Calculated properties

With CCSD(T)//ωB97X-D3(BJ), we obtain for the gas-phase ligand exchange Sn(CH3)4 + Si(CH3)3(N(CH3)2) → Sn(N(CH3)2)(CH3)3 + Si(CH3)4 (remark: not checked against measurements) a molar reaction enthalpy ΔrH at T = 298 K of 35.2 kJ mol⁻¹.
With optB88-vdW on rev-vdW-DF2 geometries, we obtain for an ordered monolayer of the carboxylic acid C3H6O2 (R-COOH → RCOO* + ½ H2, R = ethyl) on bare Rh(111) (4.6 molecules per nm², 2 per cell) (remark: not checked against measurements) a reaction energy per molecule relative to the uncoated surface and gas-phase molecules (negative = favorable) of -1.20 eV.
With PBEsol (partly with r2SCAN force constants) + T-matrix and Boltzmann transport, we obtain for Pd_Si in 4H-SiC in #186 (4H phase, 1×10²⁰ cm⁻³ defects on Si h sites, charge state +2, without free-carrier scattering) (remark: the same calculation in r2SCAN missed its lab check on dopants that give free carriers; from a small supercell, whose images affect the defect strongly) an average inverse relaxation time for phonon-defect scattering at 2 THz (mass term only) of 0.82 ns⁻¹, an average inverse relaxation time for phonon-defect scattering at 3 THz (mass term only) of 6.3 ns⁻¹, an average inverse relaxation time for phonon-defect scattering at 4 THz (mass term only) of 42 ns⁻¹, an average inverse relaxation time for phonon-defect scattering at 6 THz (mass term only) of 290 ns⁻¹, an average inverse relaxation time for phonon-defect scattering at 8 THz (mass term only) of 74 ns⁻¹ and an average inverse relaxation time for phonon-defect scattering at 12 THz (mass term only) of 60 ns⁻¹.
Calculations on the reaction SiH2* → SiH* + H* (decomposition of an adsorbed fragment; the group's H moves to a surface Si atom that is bonded to its site) bridging neighbouring atoms of two dimers in one row (Si and Si) on otherwise clean 2×1-reconstructed Si(001) under an in-plane strain of +3.0% (lateral cell area of 2.51 nm²) with rev-vdW-DF2//r2SCAN+rVV10 (remark: r2SCAN+rVV10 missed its lab check on barriers; a bare dimer is flat rather than buckled in some state; a state with two lone dangling bonds may have a lower, spin-polarized form; its electronic state is in doubt; on this stretched face a flat dimer may be lower; the reference surface isn't in its lowest form) yield a kinetic barrier, largest minimum-to-TS energy rise of 0.74 eV.
Calculations on the Al_In–Al_In pair in bixbyite In2O3 (charge +1, spin 1/2, on the In site with 6 O at a mean 2.18 Å and the In site with 6 O at a mean 2.19 Å, about C1 symmetry, nucleus: In with 6 O at 2.11 to 2.32 Å, 2.32 Å from the atom with the most spin) with DD-PBE0 on HSE06 geometries (remark: the isotropic part lacks core polarization) yield a ¹¹⁵In isotropic hyperfine constant of -238 MHz and a ¹¹⁵In anisotropic HF coupling A_aniso (A∥ = A_iso + 2A_aniso) of -6.20 MHz.
With optB88-vdW//rev-vdW-DF2, we obtain for the reaction Si3H8* + Br* → SiH3SiH2SiH2* + HBr* on Si-terminated tetragonal MoSi2(112) precovered with 6.5 Br per nm² (1.24 nm² cell) (remark: not checked against measurements; the surface itself rearranges; the layer rearranges into a higher form than its reference, and a lower one may exist; the layer has a lower arrangement that the search missed) a reaction energy for separately adsorbed reactants and products of 1.05 eV.
Calculations on a C atom (in C10H24N3O3W; bonded to N and 3 C; one of 2 alike) of the adsorbed product of the step O-W(NtBu)2(NMe2)* + O3 → O-W(NtBu)2(NMeCH2-OOOH)* (earlier: W(NtBu)2(NMe2)2 binds at O-H and loses NMe2 as HNMe2) on low-cristobalite SiO2 (101) facet terminated by single silanols at 4.9/nm² (coverage 0.61 × 10¹⁴ cm⁻²) with PBEsol ΔSCF on r2SCAN+rVV10 geometries (remark: its lab check passed, but had no case like this; the product may have lower forms) yield a BE(C 1s) relative to E_vac of the surface prior to adsorption (single-line experimental calibration) of 291.43 eV.
With HSE06 on r2SCAN geometries, we obtain for a Ga atom (bonded to 4 O at 1.81 to 1.87 Å) (the higher in coupling of 2 such) in amorphous indium gallium zinc oxide with an atomic ratio of In:Ga:Zn = 1:4:1 (sample 5, generated by quenching, no defect introduced) (remark: such values missed their lab check; a learned potential made the glass) a NQCC C_Q for Ga-71 of 11.8 MHz.
With r²SCAN, we obtain for an In atom (bonded to 6 O; 2.67 Å from the defect) at interstitial H (charge +1; as a hydroxyl; nearest metals Zn at 2.4 Å, Ga at 2.5 Å, In at 2.7 Å, In at 2.7 Å and In at 3.0 Å) in amorphous indium gallium zinc oxide with an atomic ratio of In:Ga:Zn = 5:1:6 (remark: such values missed their lab check, which had only other elements; a learned potential made the glass; includes a lasting rearrangement of the glass) a nuclear quadrupole interaction constant C_Q(¹¹⁵In) of 95 MHz and an EFG asymmetry parameter η of 0.89.
With r²SCAN, we obtain for F_Te in zincblende CdTe in #216 (charge -1, C2v symmetry, local vibrational mode: the 2nd highest of 2) (remark: may lie within the host's longitudinal optical band) a fraction of the mode's kinetic energy localized on the defect's F atom of 0.38, a kinetic energy fraction of the mode localized on the larger contributor of the 2 Cd neighbors at 2.21 Å from the defect F of 0.18, a mode KE fraction on one Cd at 2.21 Å from defect F (lower of 2 values) of 0.18, a fractional contribution of a nearby cadmium atom to the kinetic energy of the mode (greater of 2 such contributions) of 0.04, a squared amplitude of the normalized mass-weighted eigenvector on a nearby Cd atom (smaller value of 2 such atoms) of 0.04 and a tilt of the defect F atom's oscillation direction away from ⟨100⟩ of 1 deg.
Calculations on an O atom (bonded to 3 Ga and 1 Zn; 2.70 Å from the defect) at an O vacancy (charge 0; the missing O was bonded to 3 Ga; nearest metals Ga at 1.5 Å, Ga at 1.9 Å, Ga at 2.2 Å, Ga at 3.1 Å and Zn at 3.4 Å) in amorphous Ga-Zn-O with Ga:Zn = 2:1 with LAK on r2SCAN geometries (remark: such values missed their lab check; a learned potential made the glass; includes a lasting rearrangement of the glass) yield a nuclear quadrupole coupling constant C_Q of ¹⁷O of 2.15 MHz.
With LC-ωPBE-D3(BJ)/SMD//B3LYP-D4, we obtain for aqueous NH3-assisted H2O2 oxidation of the Si-H bond of SiH2(GeH3)-H, a cluster model for SiGe (+3 explicit H2O, [preassociated etchant] = 1 M, stepwise oxidation) (remark: this method missed its lab check) an activation free energy at 25 °C (largest rise from the reactants or any earlier minimum) of 133.2 kJ mol⁻¹ and a log10(k_Eyring/s⁻¹) per bond at 25 °C with 1 mol/L pre-associated etchant of -10.5.
Calculations on one Kr atom in Ta2O5 (amorphous) (at one cell's bottleneck, in a ring of 6 Ta and 6 O atoms, centred 1.67 Å from the nearest atom of the undisturbed glass, closest contact Kr to O 2.55 Å) with PBE0-D3(BJ) on r2SCAN+rVV10 geometries (remark: not checked against measurements; a learned potential made the glass; bonds of the glass change; the energy may include a settling of the glass) yield an Ea for permeation (highest transition state on the easiest route through the glass vs. the free gas) of 3.41 eV and a migration energy Em (deepest site to the peak of the lowest-barrier path across the glass) of 2.81 eV.
Calculations on H2O2 adsorbate on the (110) face of fluorinated rutile SnO2, 4.7 terminal F/nm² and 4.7 bridging F/nm² (0.78 intact molecules per nm²) with r2SCAN+rVV10 (remark: the gap nearly closes, so it's sensitive to the cell and method) yield a net Bader charge of the adsorbate of 0.17 e and a vacuum level shift ΔE_vac due to adsorption of -0.23 eV.
With rev-vdW-DF2//r2SCAN+rVV10, we obtain for the etch reaction MnCl2(s) + NH3(g) → MnCl(NH2)(g) + HCl(g) of MnCl2 bulk in R-3m (remark: only r2SCAN+rVV10 has a lab check's verdict) a total reaction energy per atom removed of 3.10 eV.
With r²SCAN, we obtain for H_i in the interfacial region of HfO2 on Ge(001) (5.3 Å into the Ge from interface 2, the lower (001) face of Ge against HfO2, bonded to 2 Ge at charge +1, bonded to 1 Ge at charge -1, Fermi level at the VBM of Ge, against H2 molecules) (remark: one site in one model; its depth differs with its charge; not checked against measurements) a ΔEf, charge state +1 of 1.31 eV.
Calculations on Tc_Ge in Ge-I (M_tot = 1 μ_B at q = 0, M_tot = 0 μ_B at q = -1) with HSE06 (remark: such values missed their lab check) yield a PL FWHM (0 K, electron capture, initial charge 0) of 0.08 eV.
With r²SCAN, we obtain for an O atom (bonded to 4 Zn; 3.39 Å from the defect) at an O vacancy (charge 0; the missing O was bonded to 1 Ga and 2 Zn; nearest metals Zn at 1.6 Å, Zn at 1.6 Å, Ga at 1.6 Å, Zn at 3.3 Å and Zn at 3.4 Å) in amorphous Ga-Zn-O with Ga:Zn = 1:2 (remark: not checked against measurements; a learned potential made the glass; with the core hole its sign may differ) an initial-state O 1s core-level shift (CLS) from the mean O binding energy in the defect-free film of -0.17 eV and an O 1s binding energy shift in the initial-state approximation, relative to the same atom without the defect of -0.14 eV.
Calculations on the splitting of the Si–N linkage of Si(OH)2F-NHSiH3 (a molecular model of silicon nitride) by a pair of HF molecules in aqueous media (3 additional explicit water molecules, 1 M preassociated etchant, associative pathway) with DLPNO-CCSD(T)/CBS//B3LYP-D4 plus ωB97M-V/SMD solvation (remark: this method missed its lab check; the change with temperature is unreliable; ωB97M-V's Si-N barriers are far below those from measured etch rates) yield a log10(k_Eyring/s⁻¹) per bond at 80 °C with 1 mol/L pre-associated etchant of 4.6.
Calculations on the reaction Ru(EtCp)2* → Ru(cyclo[C(CH2CH3)CCHCHCH])(EtCp)* + H* on Ru(10-15) precovered with 5.9 CO per nm² (lateral cell area: 1.69 nm²) with RPBE//rev-vdW-DF2 (remark: the barrier may be too low, as DFT didn't follow the whole path) yield an ETS(covered) − ETS(clean), both relative to the gas phase of 0.68 eV.
With r²SCAN, we obtain for O on C's site near the interface of SiO2 on the polar faces of 4H-SiC (3.6 Å into the 4H-SiC from interface 2, the C face, (000-1), of 4H-SiC against SiO2, at a site bonded to 4 Si) (remark: one site in one model; the same calculation in HSE06 missed its lab check) a U_eff (q = +1) of -0.21 eV.
Calculations on the O atom (of those within 4 Å) whose 1s level changes most at an O vacancy holding two H (charge 0) in amorphous indium gallium zinc oxide with an atomic ratio of In:Ga:Zn = 1:1:4 with HSE06 on r2SCAN geometries (remark: such values missed their lab check; a learned potential made the glass; some sites include a lasting rearrangement of the glass) yield a mean abs(C_Q) of ¹⁷O over 6 sites of 2.58 MHz, a lowest absolute value of C_Q(¹⁷O) across 6 sites of 2.05 MHz, a maximum magnitude of the ¹⁷O quadrupolar coupling constant C_Q over 6 sites of 3.33 MHz and a ¹⁷O C_Q magnitude std. dev. (1σ, 6 sites) of 0.48 MHz.
Calculations on monoclinic (P21/c) Hf0.5Zr0.5O2 with Pr on 6.25% of the cation sites and compensating vacancies on 1.56% of the O sites (stress-free, one quasi-random Hf15Zr15Pr2O63 cell) with HSE06 (remark: not checked against measurements) yield a direction-averaged optical permittivity of 4.34.
With HSE06, we obtain for the Ta_Hf–Sn_Hf pair in monoclinic HfO2 in #14 (charge 0, spin 1/2, about C1 symmetry, nucleus: O with 2 Hf at 2.03 to 2.10 Å and 1 Sn at 2.05 Å, 2.05 Å from the atom with the most spin) (remark: this charge is never the stable one) a ¹⁷O principal hyperfine coupling constant (smallest in magnitude) of -52.0 MHz, a ¹⁷O A-tensor eigenvalue of intermediate magnitude of -52.1 MHz, a ¹⁷O HFC principal value Aii (greatest in magnitude) of -78.8 MHz and a core-polarisation term of the isotropic ¹⁷O HFCC of 6.47 MHz.
Calculations on an H atom (of a hydroxyl; nearest O at 0.991 and 1.77 Å; its O has Zn at 1.92 Å (which has 4 O), Zn at 1.95 Å (4 O)) at interstitial H (charge +1; as a hydroxyl; nearest metals Zn at 2.5 Å, Zn at 2.5 Å, Zn at 2.6 Å, Zn at 2.8 Å and Zn at 2.9 Å) in amorphous Ga-Zn-O with Ga:Zn = 1:5 with HSE06 on r2SCAN geometries (remark: such values missed their lab check, which had only other elements; a learned potential made the glass; includes a lasting rearrangement of the glass) yield a C_Q(²H) of 0.216 MHz and an EFG asymmetry parameter η of 0.06.
With r2SCAN+rVV10//rev-vdW-DF2, we obtain for the transfer of one hydrogen atom from CH3CH(CH3)OH* to the surface, leaving CH3CH(CH3)O*, on Mo(110) initially covered with 2.3 Cp rings/nm² (lateral cell area: 1.75 nm²) (remark: the same calculation in rev-vdW-DF2 missed its lab check on clean surfaces' barriers; any barrier to entering the layer is left out) a TS energy vs. gas-phase reactant of -0.69 eV.
With RPBE on r2SCAN+rVV10 geometries, we obtain for a ferroelectric Pca2_1 Hf0.5Zr0.5O2(001) film sandwiched between W(110) electrodes under short-circuit conditions (8 cation planes thick, ordered alloy, bcc W strained to fit the film, abrupt single-domain model, polarization counted from cubic fluorite, with Mg in place of all the outermost cations and 1 O removed for each outermost cation at its top interface, polarized toward the top interface) (remark: the same calculation in HSE06 missed its lab check; the film became distorted at an interface) a φBn at the interface where P points from the electrode into the film of 1.43 eV, an n-type SBH (polarization into the interface) of 2.20 eV, a p-type Schottky barrier with polarisation pointing away from the interface of 2.73 eV and a hole injection barrier at the electrode to which the polarization points of 1.96 eV.
Calculations on polar orthorhombic (Pca21) HfO2 with Al on 3.12% of the cation sites and P on 3.12% of the cation sites (stress-free, one quasi-random Hf30AlPO64 cell) with r2SCAN+rVV10 (remark: not checked against measurements; a more distorted form of the stress-free polar phase is lower) yield a cell length a of 5.244 Å, a b-axis lattice parameter of 5.010 Å and a unit-cell dimension along the c axis of 5.041 Å.
Calculations on In–As bond cleavage in In(OH)2(H2O)-AsH2 (a cluster model of InAs) by OH⁻ in aqueous solution (6 additional explicit waters, 1 M etchant, alternative (not the lowest) path, hydrolysis) with ωB97M-V/SMD//B3LYP-D4 (remark: this method missed its lab check; the vibrations don't confirm a saddle; the metal has fewer neighbors than in many solids, so may react far more easily than its film; the metal may hold too few waters; ωB97M-V's barriers on metals are below measured ones) yield an activation free energy at 25 °C (largest rise from the reactants or any earlier minimum) of 128.3 kJ mol⁻¹.
With r2SCAN molecular dynamics, we obtain for a lattice Mo atom given an initial recoil energy in MoS2 (2H form, one trajectory with 42.8 eV transferred to an atom bound to 6 sulfur atoms, supercell of 150 atoms at 0 K on the r2SCAN+rVV10 lattice, initial momentum approx. 3° off [-1010] and 38° off the direction toward a bonded neighbour, its line passing 1.5 Å from the S site 1.9 Å further on) an E_pot(t = 6.14 fs) − E_pot(perfect crystal) of 4.44 eV, an E_pot(t = 10.11 fs) − E_pot(perfect crystal) of 10.50 eV, an E_pot(t = 14.62 fs) − E_pot(perfect crystal) of 15.00 eV, an E_pot(t = 19.99 fs) − E_pot(perfect crystal) of 16.05 eV, an E_pot(t = 31.39 fs) − E_pot(perfect crystal) of 19.42 eV and an E_pot(t = 45.82 fs) − E_pot(perfect crystal) of 23.11 eV.
Calculations on an O atom (bonded to 2 In and 2 Zn; 3.13 Å from the defect) at interstitial H (charge -1; as a hydroxyl; nearest metals In at 2.6 Å, In at 2.7 Å, In at 2.8 Å, Zn at 3.2 Å and In at 3.2 Å) in amorphous In-Ga-Zn oxide (In:Ga:Zn = 4:1:1) with r²SCAN (remark: such values missed their lab check; a learned potential made the glass; it may ionize in a larger cell; metals trap two of the electrons, and in HSE06 such forms are almost never as stable as charge +1) yield a nuclear quadrupole coupling constant C_Q of ¹⁷O of -2.41 MHz and an EFG asymmetry parameter η of 0.81.
With rev-vdW-DF2, we obtain for the band of the antisymmetric C-H stretch of CH3 bonded to N (mixed with the C-H stretch of CH3 bonded to Si and W; 2 modes per cell) at the reacting site after the step SiMe3(NMe2) → SiMe3* + NMe2* on bare W(110) (1.1 nm² cell) (remark: the product may have lower forms) a bond length averaged over the stretching bonds of 1.108 Å.